Q: What does harmonic transition-state theory on rev-vdW-DF2 give for the elementary step Ru(acac)2* + H* → Ru(acac)* + acacH* over Ru(10-15) (Hacac: acetylacetone (enol), acac: acetylacetonate) (remark: this method missed its lab check on barriers; close to its periodic image, so may depend on the cell's size)?
A: The log10 of the forward rate constant in s⁻¹ (200 °C, per site at unit coverages) is -0.1, the log10 of the forward rate constant in s⁻¹ (300 °C, per site at unit coverages) is 2.4, the log10 of the forward rate constant in s⁻¹ (400 °C, per site at unit coverages) is 4.2 and the log10 of the backward rate constant in s⁻¹ (300 °C, per site at unit coverages) is 4.0.

Task: estimate the harmonic transition-state theory on optB88-vdW//rev-vdW-DF2 result for the reaction Al(CH3)2Cl2* + NiCl* → Al(CH3)Cl2* + Ni(CH3)Cl* on Al/Ni-terminated NiAl(110) (remark: the same calculation in rev-vdW-DF2 missed its lab check on barriers; only an estimate, as no saddle converged).
Answer: log10 of the forward rate constant in s⁻¹ (200 °C, per site at unit coverages) 2.3, log10 of the forward rate constant in s⁻¹ (300 °C, per site at unit coverages) 4.0, log10 of the forward rate constant in s⁻¹ (400 °C, per site at unit coverages) 5.1 and log10 of the backward rate constant in s⁻¹ (300 °C, per site at unit coverages) -0.2

Task: estimate the harmonic transition-state theory on r²SCAN+rVV10//rev-vdW-DF2 result for the reaction CH3CH2CH2CH3* → CH3CH2CH2CH2* + H* on Si-terminated tetragonal WSi2(112) (remark: the same calculation in rev-vdW-DF2 missed its lab check on barriers).
Answer: log10 of the forward rate constant in s⁻¹ (200 °C) -0.7, log10 of the forward rate constant in s⁻¹ (300 °C) 1.4, log10 of the forward rate constant in s⁻¹ (400 °C) 2.9, log10 of the backward rate constant in s⁻¹ (300 °C, per site at unit coverages) -7.0 and log10 of the reaction probability per collision from the gas (300 °C) -10.7

Task: estimate the harmonic transition-state theory on RPBE//rev-vdW-DF2 result for *CH$_2$N → *HCN + *H on C54-TiSi$_2$(111) (Si-terminated).
Answer: log10 of the forward rate constant in s⁻¹ (200 °C) 6.3, log10 of the forward rate constant in s⁻¹ (300 °C) 7.5, log10 of the forward rate constant in s⁻¹ (400 °C) 8.3 and log10 of the backward rate constant in s⁻¹ (300 °C, per site at unit coverages) 9.4

Q: What does harmonic transition-state theory on RPBE//rev-vdW-DF2 give for the reaction NH3* → NH2* + H* on Mo(110) precovered with 1.7 (CH3)3CN per nm² (1.75 nm² cell)?
A: The log10 of the forward rate constant in s⁻¹ (200 °C) is 4.3, the log10 of the forward rate constant in s⁻¹ (300 °C) is 5.7, the log10 of the forward rate constant in s⁻¹ (400 °C) is 6.6 and the log10 of the backward rate constant in s⁻¹ (300 °C, per site at unit coverages) is -0.9.

Q: What does harmonic transition-state theory on r²SCAN+rVV10//rev-vdW-DF2 give for splitting of CCH$_2$OH* into co-products CH$_2$C* and OH* on the (0001) face of cobalt (remark: the same calculation in rev-vdW-DF2 missed its lab check on barriers)?
A: The log10 of the forward rate constant in s⁻¹ (200 °C) is 7.6, the log10 of the forward rate constant in s⁻¹ (300 °C) is 8.4, the log10 of the forward rate constant in s⁻¹ (400 °C) is 9.0 and the log10 of the backward rate constant in s⁻¹ (300 °C, per site at unit coverages) is -1.8.

Q: What does harmonic transition-state theory on rev-vdW-DF2 give for the reaction Ta((CH3)3CN)(N(CH3)2)3* → Ta(N(CH3)2)3* + (CH3)3CN* on Si-terminated TaSi2(10-12) (remark: this method missed its lab check on barriers)?
A: The log10 of the forward rate constant in s⁻¹ (200 °C) is 0.6, the log10 of the forward rate constant in s⁻¹ (300 °C) is 2.6, the log10 of the forward rate constant in s⁻¹ (400 °C) is 4.0, the log10 of the backward rate constant in s⁻¹ (300 °C, per site at unit coverages) is -10.6 and the log10 of the reaction probability per collision from the gas (300 °C) is -0.6.

Q: What does harmonic transition-state theory on rev-vdW-DF2 give for the reaction Al(Me-amd)I* → AlI* + Me-amd* on Al-terminated θ-CuAl2(001) (Me-amd: N,N'-dimethylacetamidinate) (remark: this method missed its lab check on barriers)?
A: The log10 of the forward rate constant in s⁻¹ (200 °C) is 8.8, the log10 of the forward rate constant in s⁻¹ (300 °C) is 9.7, the log10 of the forward rate constant in s⁻¹ (400 °C) is 10.4 and the log10 of the backward rate constant in s⁻¹ (300 °C, per site at unit coverages) is 10.0.

Q: What does harmonic transition-state theory on optB88-vdW//rev-vdW-DF2 give for CH₃CNC(CH₃)NC(CH₂)CH₂* ⟶ CH₂C(CH₂)NC(CH₃)NCCH₂* + H* at the Ni-terminated (100) facet of δ-phase Ni₂Si (lattice constants b < a < c) (remark: the same calculation in rev-vdW-DF2 missed its lab check on barriers)?
A: The log10 of the forward rate constant in s⁻¹ (200 °C) is 5.1, the log10 of the forward rate constant in s⁻¹ (300 °C) is 6.3, the log10 of the forward rate constant in s⁻¹ (400 °C) is 7.2 and the log10 of the backward rate constant in s⁻¹ (300 °C, per site at unit coverages) is 7.4.

Task: estimate the harmonic transition-state theory on optB88-vdW//rev-vdW-DF2 result for MoO(OH)(ads) → MoO$_2$(ads) + H(ads) on Si-terminated tetragonal MoSi$_2$(112) (remark: the same calculation in rev-vdW-DF2 missed its lab check on barriers).
Answer: log10 of the forward rate constant in s⁻¹ (200 °C) 4.2, log10 of the forward rate constant in s⁻¹ (300 °C) 5.6, log10 of the forward rate constant in s⁻¹ (400 °C) 6.6 and log10 of the backward rate constant in s⁻¹ (300 °C, per site at unit coverages) -0.5

Task: estimate the harmonic transition-state theory on rev-vdW-DF2 result for the reaction O3* → O2* + O* on Ir(211) (remark: this method missed its lab check on barriers; a stray imaginary mode, so a lower structure may lie near; it probably has a faster way to split; no saddle, as the path falls straight to the products).
Answer: log10 of the forward rate constant in s⁻¹ (200 °C) 12.1, log10 of the forward rate constant in s⁻¹ (300 °C) 12.1 and log10 of the forward rate constant in s⁻¹ (400 °C) 12.1

Q: What does harmonic transition-state theory on rev-vdW-DF2 give for AlClF$_2$(a) → AlF$_2$(a) + Cl(a) on the Al-terminated (110) face of Al$_3$Ti (remark: this method missed its lab check on barriers)?
A: The log10 of the forward rate constant in s⁻¹ (200 °C) is 8.4, the log10 of the forward rate constant in s⁻¹ (300 °C) is 9.2, the log10 of the forward rate constant in s⁻¹ (400 °C) is 9.7, the log10 of the backward rate constant in s⁻¹ (300 °C, per site at unit coverages) is 12.2 and the log10 of the reaction probability per collision from the gas (300 °C) is 0.0.

Q: What does harmonic transition-state theory on r²SCAN+rVV10//rev-vdW-DF2 give for the reaction Ni(CH2CHCH2)* → Ni(CH2CHCH)* + H* on Ni/Si-terminated NiSi(111) (remark: the same calculation in rev-vdW-DF2 missed its lab check on barriers; the barrier may be too low, as DFT didn't follow the whole path)?
A: The log10 of the forward rate constant in s⁻¹ (200 °C) is 1.5, the log10 of the forward rate constant in s⁻¹ (300 °C) is 3.5, the log10 of the forward rate constant in s⁻¹ (400 °C) is 4.9 and the log10 of the backward rate constant in s⁻¹ (300 °C, per site at unit coverages) is 0.4.

Task: estimate the harmonic transition-state theory on RPBE//rev-vdW-DF2 result for CH$_2$C(O)CHC(CH$_2$)O* → CH$_2$C(O)CHC(CH)O* + H* on Rh(111).
Answer: log10 of the forward rate constant in s⁻¹ (200 °C) 4.7, log10 of the forward rate constant in s⁻¹ (300 °C) 6.3, log10 of the forward rate constant in s⁻¹ (400 °C) 7.4 and log10 of the backward rate constant in s⁻¹ (300 °C, per site at unit coverages) 7.6

Q: What does harmonic transition-state theory on optB88-vdW//rev-vdW-DF2 give for the elementary step CH$_3$NC* + O* → CH$_2$NC* + OH* on W(110) (remark: the same calculation in rev-vdW-DF2 missed its lab check on barriers)?
A: The log10 of the forward rate constant in s⁻¹ (200 °C, per site at unit coverages) is -5.6, the log10 of the forward rate constant in s⁻¹ (300 °C, per site at unit coverages) is -2.5, the log10 of the forward rate constant in s⁻¹ (400 °C, per site at unit coverages) is -0.3 and the log10 of the backward rate constant in s⁻¹ (300 °C, per site at unit coverages) is 9.6.

Task: estimate the harmonic transition-state theory on rev-vdW-DF2 result for the reaction SiH3F* → SiH3* + F* on Si-terminated IrSi(011) (axes b < a < c) (remark: this method missed its lab check on barriers; it probably has a faster way to split).
Answer: log10 of the forward rate constant in s⁻¹ (200 °C) 7.6, log10 of the forward rate constant in s⁻¹ (300 °C) 8.4, log10 of the forward rate constant in s⁻¹ (400 °C) 8.9, log10 of the backward rate constant in s⁻¹ (300 °C, per site at unit coverages) -4.7 and log10 of the reaction probability per collision from the gas (300 °C) -4.3

Task: estimate the harmonic transition-state theory on optB88-vdW//rev-vdW-DF2 result for the elementary step CH$_3$N(CH$_3$)CHC(CH$_2$)O* + O* → CH$_3$N(CH$_2$)CHC(CH$_2$)O* + OH* on Cu(111) (remark: the same calculation in rev-vdW-DF2 missed its lab check on barriers).
Answer: log10 of the forward rate constant in s⁻¹ (200 °C, per site at unit coverages) 8.7, log10 of the forward rate constant in s⁻¹ (300 °C, per site at unit coverages) 9.5, log10 of the forward rate constant in s⁻¹ (400 °C, per site at unit coverages) 10.1 and log10 of the backward rate constant in s⁻¹ (300 °C, per site at unit coverages) 8.8

Task: estimate the harmonic transition-state theory on RPBE//rev-vdW-DF2 result for the reaction Al(C2H5)(Cp)* → Al(C2H5)* + (Cp)* on Al-terminated Al3Ta(110) (remark: the saddle has no imaginary mode on a rigid slab).
Answer: log10 of the forward rate constant in s⁻¹ (200 °C) 10.8, log10 of the forward rate constant in s⁻¹ (300 °C) 11.1, log10 of the forward rate constant in s⁻¹ (400 °C) 11.3 and log10 of the backward rate constant in s⁻¹ (300 °C, per site at unit coverages) 9.4

Task: estimate the harmonic transition-state theory on RPBE//rev-vdW-DF2 result for CH$_3$CH$_2$CH$_2$CH$_3$(a) → CH$_3$CH$_2$CH$_2$CH$_2$(a) + H(a) on RhAl(110)-Al/Rh (remark: the reactant is unbound in this method, so this means little).
Answer: log10 of the forward rate constant in s⁻¹ (200 °C) 2.8, log10 of the forward rate constant in s⁻¹ (300 °C) 4.4 and log10 of the forward rate constant in s⁻¹ (400 °C) 5.6

Q: What does harmonic transition-state theory on optB88-vdW//rev-vdW-DF2 give for CH$_3$C(O)CHC(CH$_2$)O(a) → CH$_3$C(O)CHCCH$_2$(a) + O(a) on Al$_3$Sc(111)-Al/Sc (remark: the same calculation in rev-vdW-DF2 missed its lab check on barriers)?
A: The log10 of the forward rate constant in s⁻¹ (200 °C) is 8.3, the log10 of the forward rate constant in s⁻¹ (300 °C) is 9.0, the log10 of the forward rate constant in s⁻¹ (400 °C) is 9.4 and the log10 of the backward rate constant in s⁻¹ (300 °C, per site at unit coverages) is -4.5.

Task: estimate the harmonic transition-state theory on rev-vdW-DF2 result for CH$_2$OH(ads) → CH$_2$(ads) + OH(ads) on Mo$_5$Si$_3$(110) with Si termination (remark: this method missed its lab check on barriers).
Answer: log10 of the forward rate constant in s⁻¹ (200 °C) 8.9, log10 of the forward rate constant in s⁻¹ (300 °C) 9.6, log10 of the forward rate constant in s⁻¹ (400 °C) 10.1 and log10 of the backward rate constant in s⁻¹ (300 °C, per site at unit coverages) -1.8

Task: estimate the harmonic transition-state theory on RPBE//rev-vdW-DF2 result for the reaction CoCp2* + H* → Co(Cp)* + CpH* on Co/Si-terminated CoSi(100) (remark: the path may rise further; only an estimate, as no saddle converged).
Answer: log10 of the forward rate constant in s⁻¹ (200 °C, per site at unit coverages) -5.5, log10 of the forward rate constant in s⁻¹ (300 °C, per site at unit coverages) -2.2, log10 of the forward rate constant in s⁻¹ (400 °C, per site at unit coverages) 0.1 and log10 of the backward rate constant in s⁻¹ (300 °C, per site at unit coverages) -11.1

Q: What does harmonic transition-state theory on r²SCAN+rVV10//rev-vdW-DF2 give for the elementary step Al(N(CH$_3$)$_2$)I* → AlI* + N(CH$_3$)$_2$* over γ-TiAl(110) with Al termination (remark: the same calculation in rev-vdW-DF2 missed its lab check on barriers; the slab's lower magnetic state isn't used)?
A: The log10 of the forward rate constant in s⁻¹ (200 °C) is 2.6, the log10 of the forward rate constant in s⁻¹ (300 °C) is 4.4, the log10 of the forward rate constant in s⁻¹ (400 °C) is 5.8 and the log10 of the backward rate constant in s⁻¹ (300 °C, per site at unit coverages) is 8.4.

Task: estimate the harmonic transition-state theory on optB88-vdW//rev-vdW-DF2 result for the reaction SiHN(CH3)2* → SiN(CH3)2* + H* on Si-terminated ZrSi2(021) (axes c < a < b) (remark: the same calculation in rev-vdW-DF2 missed its lab check on barriers).
Answer: log10 of the forward rate constant in s⁻¹ (200 °C) 10.9, log10 of the forward rate constant in s⁻¹ (300 °C) 11.3, log10 of the forward rate constant in s⁻¹ (400 °C) 11.7 and log10 of the backward rate constant in s⁻¹ (300 °C, per site at unit coverages) 5.6